Simulation summary

We ran r2SCAN on RuIr2Sn7 (Fmm2) and found that its ħω_p is 2.21 eV, its square root of the mean-square Fermi velocity is 3.61 ×10⁵ m/s, its product of electrical resistivity ρ and carrier mean free path λ is 41.7 ×10⁻¹⁶ Ω m², its ω_p,min is 2.18 eV, its Drude plasma energy (maximum over directions) is 2.25 eV and its product of resistivity and electron mean free path along the most favourable axis is 41.1 ×10⁻¹⁶ Ω m².

We ran r2SCAN on Pd₉PtZn₂ intermetallic (P4/mmm, No. 123) and found that its ħω_p is 4.47 eV, its square root of the mean-square Fermi velocity is 3.04 ×10⁵ m/s, its product of electrical resistivity ρ and carrier mean free path λ is 9.60 ×10⁻¹⁶ Ω m², its ω_p,min is 3.36 eV, its Drude plasma energy (maximum over directions) is 4.94 eV and its product of resistivity and electron mean free path along the most favourable axis is 8.27 ×10⁻¹⁶ Ω m².

We ran r2SCAN on YNb₂Ru₂ intermetallic (I4/mmm, No. 139) and found that its ħω_p is 3.56 eV, its square root of the mean-square Fermi velocity is 4.01 ×10⁵ m/s, its product of electrical resistivity ρ and carrier mean free path λ is 16.2 ×10⁻¹⁶ Ω m², its ω_p,min is 3.48 eV, its Drude plasma energy (maximum over directions) is 3.60 eV and its product of resistivity and electron mean free path along the most favourable axis is 16.1 ×10⁻¹⁶ Ω m².

We ran r2SCAN on rhodium gallium germanide (RhGaGe) (F-43m, No. 216) and found that its ħω_p is 7.43 eV, its square root of the mean-square Fermi velocity is 8.00 ×10⁵ m/s and its product of electrical resistivity ρ and carrier mean free path λ is 7.46 ×10⁻¹⁶ Ω m².

We ran r2SCAN+rVV10 on calcium arsenide (Ca₂As) (I4/mmm, No. 139) and found that its ħω_p is 0.60 eV, its square root of the mean-square Fermi velocity is 1.28 ×10⁵ m/s, its product of electrical resistivity ρ and carrier mean free path λ is 206 ×10⁻¹⁶ Ω m², its ω_p,min is 0.25 eV, its Drude plasma energy (maximum over directions) is 0.71 eV and its product of resistivity and electron mean free path along the most favourable axis is 150 ×10⁻¹⁶ Ω m².

We ran r2SCAN on Li8La7Ge10 (Cmmm) and found that its ħω_p is 1.72 eV, its square root of the mean-square Fermi velocity is 3.73 ×10⁵ m/s, its product of electrical resistivity ρ and carrier mean free path λ is 66.3 ×10⁻¹⁶ Ω m², its ω_p,min is 0.99 eV, its Drude plasma energy (maximum over directions) is 2.26 eV and its product of resistivity and electron mean free path along the most favourable axis is 40.8 ×10⁻¹⁶ Ω m².

When YZr₂Ga₆ intermetallic (P6/mmm, No. 191) is calculated with r2SCAN, the ħω_p is 3.70 eV, the square root of the mean-square Fermi velocity is 5.89 ×10⁵ m/s, the product of electrical resistivity ρ and carrier mean free path λ is 22.1 ×10⁻¹⁶ Ω m², the ω_p,min is 2.77 eV, the Drude plasma energy (maximum over directions) is 4.08 eV and the product of resistivity and electron mean free path along the most favourable axis is 18.3 ×10⁻¹⁶ Ω m².

When RuZn₄ intermetallic (I4/m, No. 87) is calculated with r2SCAN, the ħω_p is 3.47 eV, the square root of the mean-square Fermi velocity is 4.92 ×10⁵ m/s, the product of electrical resistivity ρ and carrier mean free path λ is 22.6 ×10⁻¹⁶ Ω m², the ω_p,min is 3.41 eV, the Drude plasma energy (maximum over directions) is 3.58 eV and the product of resistivity and electron mean free path along the most favourable axis is 22.0 ×10⁻¹⁶ Ω m².

When Hf₆Ru₅Ir intermetallic (Immm, No. 71) is calculated with r2SCAN, the ħω_p is 4.04 eV, the square root of the mean-square Fermi velocity is 5.56 ×10⁵ m/s, the product of electrical resistivity ρ and carrier mean free path λ is 18.3 ×10⁻¹⁶ Ω m², the ω_p,min is 3.84 eV, the Drude plasma energy (maximum over directions) is 4.32 eV and the product of resistivity and electron mean free path along the most favourable axis is 15.2 ×10⁻¹⁶ Ω m².

We ran r2SCAN on Sc₃AsP₂ (P-3m1, No. 164) and found that its ħω_p is 2.72 eV, its square root of the mean-square Fermi velocity is 7.16 ×10⁵ m/s, its product of electrical resistivity ρ and carrier mean free path λ is 48.4 ×10⁻¹⁶ Ω m², its ω_p,min is 2.71 eV, its Drude plasma energy (maximum over directions) is 2.72 eV and its product of resistivity and electron mean free path along the most favourable axis is 48.2 ×10⁻¹⁶ Ω m².

When SrMg₂CoGa intermetallic (P4/mmm, No. 123) is calculated with r2SCAN, the ħω_p is 1.74 eV, the square root of the mean-square Fermi velocity is 2.79 ×10⁵ m/s, the product of electrical resistivity ρ and carrier mean free path λ is 53.4 ×10⁻¹⁶ Ω m², the ω_p,min is 1.57 eV, the Drude plasma energy (maximum over directions) is 2.04 eV and the product of resistivity and electron mean free path along the most favourable axis is 38.3 ×10⁻¹⁶ Ω m².

We ran r2SCAN on ScZrGa₄ intermetallic (Immm, No. 71) and found that its ħω_p is 4.31 eV, its square root of the mean-square Fermi velocity is 6.43 ×10⁵ m/s, its product of electrical resistivity ρ and carrier mean free path λ is 17.7 ×10⁻¹⁶ Ω m², its ω_p,min is 3.22 eV, its Drude plasma energy (maximum over directions) is 5.90 eV and its product of resistivity and electron mean free path along the most favourable axis is 9.76 ×10⁻¹⁶ Ω m².

We ran r2SCAN on Sr₃MgZn₈ intermetallic (R3m, No. 160) and found that its ħω_p is 4.32 eV, its square root of the mean-square Fermi velocity is 5.73 ×10⁵ m/s, its product of electrical resistivity ρ and carrier mean free path λ is 16.2 ×10⁻¹⁶ Ω m², its ω_p,min is 4.03 eV, its Drude plasma energy (maximum over directions) is 4.46 eV and its product of resistivity and electron mean free path along the most favourable axis is 15.0 ×10⁻¹⁶ Ω m².

When LaCoAl (Pbcm) is calculated with r2SCAN, the ħω_p is 2.14 eV, the square root of the mean-square Fermi velocity is 2.47 ×10⁵ m/s, the product of electrical resistivity ρ and carrier mean free path λ is 28.6 ×10⁻¹⁶ Ω m², the ω_p,min is 1.36 eV, the Drude plasma energy (maximum over directions) is 2.47 eV and the product of resistivity and electron mean free path along the most favourable axis is 22.7 ×10⁻¹⁶ Ω m².

When Zr5S2 (C2/c) is calculated with r2SCAN, the ħω_p is 2.20 eV, the square root of the mean-square Fermi velocity is 2.56 ×10⁵ m/s, the product of electrical resistivity ρ and carrier mean free path λ is 28.1 ×10⁻¹⁶ Ω m², the ω_p,min is 1.61 eV, the Drude plasma energy (maximum over directions) is 2.50 eV and the product of resistivity and electron mean free path along the most favourable axis is 22.7 ×10⁻¹⁶ Ω m².

We ran r2SCAN on alpha-La₃Al₁₁ and found that its ħω_p is 3.45 eV, its square root of the mean-square Fermi velocity is 5.94 ×10⁵ m/s, its product of electrical resistivity ρ and carrier mean free path λ is 26.6 ×10⁻¹⁶ Ω m², its ω_p,min is 3.27 eV, its Drude plasma energy (maximum over directions) is 3.67 eV and its product of resistivity and electron mean free path along the most favourable axis is 25.6 ×10⁻¹⁶ Ω m².

We ran r2SCAN on Rh₂CuIn intermetallic (Fm-3m, No. 225) and found that its ħω_p is 6.00 eV, its square root of the mean-square Fermi velocity is 5.29 ×10⁵ m/s and its product of electrical resistivity ρ and carrier mean free path λ is 7.93 ×10⁻¹⁶ Ω m².

When Cr₂NiPd₆ intermetallic (Fmmm, No. 69) is calculated with r2SCAN, the ħω_p is 3.28 eV, the square root of the mean-square Fermi velocity is 2.51 ×10⁵ m/s, the product of electrical resistivity ρ and carrier mean free path λ is 13.9 ×10⁻¹⁶ Ω m², the ω_p,min is 2.91 eV, the Drude plasma energy (maximum over directions) is 3.91 eV and the product of resistivity and electron mean free path along the most favourable axis is 10.2 ×10⁻¹⁶ Ω m².

When La₂YAl₃ intermetallic (Cmmm, No. 65) is calculated with r2SCAN, the ħω_p is 3.13 eV, the square root of the mean-square Fermi velocity is 5.41 ×10⁵ m/s, the product of electrical resistivity ρ and carrier mean free path λ is 29.5 ×10⁻¹⁶ Ω m², the ω_p,min is 2.88 eV, the Drude plasma energy (maximum over directions) is 3.30 eV and the product of resistivity and electron mean free path along the most favourable axis is 26.7 ×10⁻¹⁶ Ω m².

We ran r2SCAN on SrAu11Sn (C2/m) and found that its ħω_p is 4.86 eV, its square root of the mean-square Fermi velocity is 8.27 ×10⁵ m/s, its product of electrical resistivity ρ and carrier mean free path λ is 18.0 ×10⁻¹⁶ Ω m², its ω_p,min is 4.33 eV, its Drude plasma energy (maximum over directions) is 5.32 eV and its product of resistivity and electron mean free path along the most favourable axis is 15.2 ×10⁻¹⁶ Ω m².

We ran r2SCAN on Ti₅Pt₄Ga intermetallic (P4/mmm, No. 123) and found that its ħω_p is 3.99 eV, its square root of the mean-square Fermi velocity is 4.15 ×10⁵ m/s, its product of electrical resistivity ρ and carrier mean free path λ is 13.6 ×10⁻¹⁶ Ω m², its ω_p,min is 3.01 eV, its Drude plasma energy (maximum over directions) is 4.40 eV and its product of resistivity and electron mean free path along the most favourable axis is 11.4 ×10⁻¹⁶ Ω m².

We ran r2SCAN on Ti4MnIr3 (I4/mmm) and found that its ħω_p is 3.65 eV, its square root of the mean-square Fermi velocity is 3.20 ×10⁵ m/s, its product of electrical resistivity ρ and carrier mean free path λ is 12.5 ×10⁻¹⁶ Ω m², its ω_p,min is 3.30 eV, its Drude plasma energy (maximum over directions) is 4.27 eV and its product of resistivity and electron mean free path along the most favourable axis is 8.98 ×10⁻¹⁶ Ω m².

When MgRuIr2Ga4 (R-3m) is calculated with r2SCAN, the ħω_p is 4.82 eV, the square root of the mean-square Fermi velocity is 6.94 ×10⁵ m/s, the product of electrical resistivity ρ and carrier mean free path λ is 15.2 ×10⁻¹⁶ Ω m², the ω_p,min is 3.07 eV, the Drude plasma energy (maximum over directions) is 5.49 eV and the product of resistivity and electron mean free path along the most favourable axis is 11.6 ×10⁻¹⁶ Ω m².

We ran r2SCAN on LiTl intermetallic (Cmce, No. 64) and found that its ħω_p is 3.28 eV, its square root of the mean-square Fermi velocity is 5.30 ×10⁵ m/s, its product of electrical resistivity ρ and carrier mean free path λ is 26.1 ×10⁻¹⁶ Ω m², its ω_p,min is 3.01 eV, its Drude plasma energy (maximum over directions) is 3.61 eV and its product of resistivity and electron mean free path along the most favourable axis is 22.8 ×10⁻¹⁶ Ω m².

When Zr₂ZnGa₃ intermetallic (R-3m, No. 166) is calculated with r2SCAN, the ħω_p is 3.17 eV, the square root of the mean-square Fermi velocity is 3.72 ×10⁵ m/s, the product of electrical resistivity ρ and carrier mean free path λ is 19.6 ×10⁻¹⁶ Ω m², the ω_p,min is 3.09 eV, the Drude plasma energy (maximum over directions) is 3.21 eV and the product of resistivity and electron mean free path along the most favourable axis is 19.3 ×10⁻¹⁶ Ω m².

We ran r2SCAN on gold bismuth phosphide (Au₂BiP₂) (Cmcm, No. 63) and found that its ħω_p is 4.97 eV, its square root of the mean-square Fermi velocity is 7.56 ×10⁵ m/s, its product of electrical resistivity ρ and carrier mean free path λ is 16.5 ×10⁻¹⁶ Ω m², its ω_p,min is 4.49 eV, its Drude plasma energy (maximum over directions) is 5.46 eV and its product of resistivity and electron mean free path along the most favourable axis is 14.1 ×10⁻¹⁶ Ω m².

We ran r2SCAN on La₂AuIn₈ intermetallic (P4/mmm, No. 123) and found that its ħω_p is 4.38 eV, its square root of the mean-square Fermi velocity is 6.73 ×10⁵ m/s, its product of electrical resistivity ρ and carrier mean free path λ is 18.6 ×10⁻¹⁶ Ω m², its ω_p,min is 3.36 eV, its Drude plasma energy (maximum over directions) is 4.81 eV and its product of resistivity and electron mean free path along the most favourable axis is 16.0 ×10⁻¹⁶ Ω m².

When calcium nickel aluminum phosphide (Ca₂Ni₄AlP₃) (P-4m2, No. 115) is calculated with r2SCAN, the ħω_p is 4.35 eV, the square root of the mean-square Fermi velocity is 4.34 ×10⁵ m/s, the product of electrical resistivity ρ and carrier mean free path λ is 11.8 ×10⁻¹⁶ Ω m², the ω_p,min is 4.00 eV, the Drude plasma energy (maximum over directions) is 4.52 eV and the product of resistivity and electron mean free path along the most favourable axis is 10.5 ×10⁻¹⁶ Ω m².

When barium silicide (Ba₂Si₃) (Cmcm, No. 63) is calculated with r2SCAN, the ħω_p is 3.05 eV, the square root of the mean-square Fermi velocity is 4.96 ×10⁵ m/s, the product of electrical resistivity ρ and carrier mean free path λ is 27.7 ×10⁻¹⁶ Ω m², the ω_p,min is 1.21 eV, the Drude plasma energy (maximum over directions) is 4.63 eV and the product of resistivity and electron mean free path along the most favourable axis is 12.6 ×10⁻¹⁶ Ω m².

When lanthanum palladium selenide (La₆PdSe₅) (C2/m, No. 12) is calculated with r2SCAN+rVV10, the ħω_p is 1.79 eV, the square root of the mean-square Fermi velocity is 2.77 ×10⁵ m/s, the product of electrical resistivity ρ and carrier mean free path λ is 44.8 ×10⁻¹⁶ Ω m², the ω_p,min is 1.64 eV, the Drude plasma energy (maximum over directions) is 1.95 eV and the product of resistivity and electron mean free path along the most favourable axis is 37.9 ×10⁻¹⁶ Ω m².

When chromium selenide (Cr₅Se₈) (C2/m, No. 12) is calculated with r2SCAN, the ħω_p is 1.71 eV, the square root of the mean-square Fermi velocity is 2.86 ×10⁵ m/s, the product of electrical resistivity ρ and carrier mean free path λ is 51.8 ×10⁻¹⁶ Ω m², the ω_p,min is 1.62 eV, the Drude plasma energy (maximum over directions) is 1.77 eV and the product of resistivity and electron mean free path along the most favourable axis is 48.1 ×10⁻¹⁶ Ω m².

When LaNiCuAl intermetallic (R3m, No. 160) is calculated with r2SCAN, the ħω_p is 4.64 eV, the square root of the mean-square Fermi velocity is 5.01 ×10⁵ m/s, the product of electrical resistivity ρ and carrier mean free path λ is 12.6 ×10⁻¹⁶ Ω m², the ω_p,min is 3.16 eV, the Drude plasma energy (maximum over directions) is 5.22 eV and the product of resistivity and electron mean free path along the most favourable axis is 10.3 ×10⁻¹⁶ Ω m².